PBEsol gives Mo2CrMn3 in R-3m an elastic constant C33 of 463.7 GPa, an elastic constant C44 of 102.8 GPa, a Poisson's ratio (Hill average) of 0.341, a longitudinal speed of sound in a polycrystal of 6.876 km/s, a transverse speed of sound in a polycrystal of 3.377 km/s and an elastic Debye temperature of 491.1 K.

PBEsol0+SOC gives BaCdO2 in P3121 an elastic constant C33 of 106.3 GPa, an elastic constant C44 of 19.48 GPa, a Poisson's ratio (Hill average) of 0.388, a longitudinal speed of sound in a polycrystal of 4.207 km/s, a transverse speed of sound in a polycrystal of 1.802 km/s and an elastic Debye temperature of 227.6 K.

PBEsol gives ordered YAs0.2Sb0.8 in I4/mmm an elastic constant C33 of 169.0 GPa, an elastic constant C44 of 24.02 GPa, a Poisson's ratio (Hill average) of 0.260, a longitudinal speed of sound in a polycrystal of 4.448 km/s, a transverse speed of sound in a polycrystal of 2.534 km/s and an elastic Debye temperature of 277.3 K.

PBEsol predicts that Hf2Al in P63/mmc has an elastic constant C33 of 225.8 GPa, an elastic constant C44 of 66.14 GPa, a Poisson's ratio (Hill average) of 0.274, a longitudinal speed of sound in a polycrystal of 4.299 km/s, a transverse speed of sound in a polycrystal of 2.399 km/s and an elastic Debye temperature of 296.5 K.